| Compound | Space group | Method | Result |
|---|---|---|---|
| CsI3Cl2 | Amm2 | r2SCAN+rVV10 | ΔH_f -0.89 eV/atom |
| YNiAl2 | Cmcm | DFT (r2SCAN) | total magnetic moment per atom 0.00 μ_B/atom |